Compound; Space group; Theory; Shear modulus [GPa]; Young's modulus [GPa]
Sc3Zr2In3; P63/mcm; DFT-r2SCAN; 40; 102